{"formula": "reconstructed SiO2 (α-cristobalite) (101) with NH2, after adsorbing 4.9 HCl per nm²", "case": "1.63 nm² surface cell", "xc": "r2SCAN+rVV10", "remark": "the surface is metastable, as it has a lower form", "mean QTAIM (Bader) atomic charge in the starting surface, surface N subsequently bonded to 2 added H [e]": -1.61, "post-modification mean Bader charge of surface N bound to 2 added H [e]": -1.12}
{"formula": "Si2H6(ads) → SiH3SiH2(ads) + H(ads) on Rh(211) at a Cl precoverage of 5.6 nm⁻²", "case": "surface cell area 1.07 nm²", "xc": "r2SCAN+rVV10//rev-vdW-DF2", "remark": "the same calculation in rev-vdW-DF2 missed its lab check on clean surfaces' barriers; a bond is so stretched that an adsorbate may be little more than its pieces; an adsorbed state may be short-lived; the saddle has no imaginary mode on a rigid slab; the saddle is mainly another motion than the bond's breaking; the slab's lower magnetic state isn't used", "reverse activation energy relative to the separately adsorbed products [eV]": 2.60}